First-principles data

[PBE barriers and bonds in kinetic Monte Carlo] palladium deposited on the (100) surface of rhodium at 340 K and 0.001 monolayers per second: log10 of the islands per cm² = 12.58, seed left bare at 1 ML = 21.6 %